Calculated properties

## rutile germanium dioxide (P4_2/mnm), [110] axis strained uniaxially by +1.6%
r2SCAN meta-GGA results
mean strain normal to the load axis: -0.168 %

## InGa4P5 (R3m), -2% uniaxial strain along [0001]
r2SCAN meta-GGA results
mean strain normal to the load axis: 0.407 %

## Ga8TeSe7 (P3m1), [11-20] axis strained uniaxially by -1.5%
r2SCAN+D3(BJ) results
mean strain normal to the load axis: 0.316 %

## CdPb5S5Se (P3m1), [0001] axis strained uniaxially by -1%
HSE06 hybrid DFT results
mean strain normal to the load axis: 0.333 %

## CuAl2-type NiZr2, [110] axis strained uniaxially by +2.25%
r2SCAN meta-GGA results
mean strain normal to the load axis: -1.037 %

## wurtzite silicon carbide, [1-100] axis strained uniaxially by +0.8%
r2SCAN meta-GGA results
mean strain normal to the load axis: -0.100 %

## GaZn2AgSe4 (I-42m), [110] axis strained uniaxially by -2.4%
HSE06 hybrid DFT results
mean strain normal to the load axis: 0.759 %

## CaMnSi2O6 (R-3), -1% uniaxial strain along [11-20]
HSE06 hybrid DFT results
mean strain normal to the load axis: 0.370 %

## AcSBr (P4/nmm), [001] axis strained uniaxially by +1.2%
r2SCAN meta-GGA results
mean strain normal to the load axis: -0.243 %

## Ga2Al2N3P (P3m1), +0.8% uniaxial strain along [1-100]
DFT (PBEsol) results
mean strain normal to the load axis: -0.211 %

## Zn2BeMnO4 (I-42m), [110] axis strained uniaxially by -2.4%
HSE06 hybrid DFT results
mean strain normal to the load axis: 0.882 %

## ZrNiAl-type SnPdLa, [11-20] axis strained uniaxially by +1.5%
r2SCAN meta-GGA results
mean strain normal to the load axis: -0.434 %

## AlAgSiSe4 (I-4), [001] axis strained uniaxially by -1%
r2SCAN meta-GGA results
mean strain normal to the load axis: 0.432 %

## AgCs5Cl4 (I4/mmm), [001] axis strained uniaxially by -0.8%
HSE06 hybrid DFT results
mean strain normal to the load axis: 0.104 %

## FeMn3Hf2 (R-3m), [0001] axis strained uniaxially by +2%
DFT (PBEsol) results
mean strain normal to the load axis: -0.664 %

## Pd8Te (I4/mmm), [001] axis strained uniaxially by +1%
r2SCAN meta-GGA results
mean strain normal to the load axis: -0.421 %

## PbVO2 (R-3m), [1-100] axis strained uniaxially by +2%
DFT (PBEsol) results
mean strain normal to the load axis: -1.014 %

## LaFBr2 (P6_3/mmc), [11-20] axis strained uniaxially by -1.5%
HSE06+D3 results
mean strain normal to the load axis: 0.455 %

## Al2In2P3As (R3m), [0001] axis strained uniaxially by +1%
r2SCAN meta-GGA results
mean strain normal to the load axis: -0.216 %

## AlIn3PAs3 (R3m), [1-100] axis strained uniaxially by +1.5%
HSE06 hybrid DFT results
mean strain normal to the load axis: -0.384 %

## In7P2As2Sb3 (R3m), +2.4% uniaxial strain along [0001]
r2SCAN meta-GGA results
mean strain normal to the load axis: -0.531 %

## GaBP2 (P3m1), [1-100] axis strained uniaxially by +2%
r2SCAN meta-GGA results
mean strain normal to the load axis: -0.292 %

## Al4NSb3 (I-42m), [110] axis strained uniaxially by +3%
r2SCAN meta-GGA results
mean strain normal to the load axis: -0.831 %

## Mo3TiSe2Te6 (P3m1), [1-100] axis strained uniaxially by -1%
r2SCAN+rVV10 results
mean strain normal to the load axis: 0.236 %

## LaRhP (I41md), -2.4% uniaxial strain along [110]
r2SCAN meta-GGA results
mean strain normal to the load axis: 0.798 %

## Ba4N2HI (R-3m), +0.75% uniaxial strain along [0001]
r2SCAN meta-GGA results
mean strain normal to the load axis: -0.166 %

## Cu2Sc2Ba3O5S2 (I4/mmm), [001] axis strained uniaxially by -2.25%
r2SCAN meta-GGA results
mean strain normal to the load axis: 0.551 %

## ScAlN2 (R3m), +2% uniaxial strain along [0001]
DFT (PBEsol) results
mean strain normal to the load axis: -0.478 %

## Ga6InP5As2 (R3m), [11-20] axis strained uniaxially by -2.25%
HSE06 hybrid DFT results
mean strain normal to the load axis: 0.495 %

## Sn2PbSrO6 (R3), [0001] axis strained uniaxially by +1.6%
r2SCAN meta-GGA results
mean strain normal to the load axis: -0.342 %

## K4RbCsTe2H2 (I4/mmm), [110] axis strained uniaxially by -3%
r2SCAN meta-GGA results
mean strain normal to the load axis: 0.666 %

## MgZn4Se2Te3 (R3m), -1% uniaxial strain along [1-100]
HSE06 hybrid DFT results
mean strain normal to the load axis: 0.284 %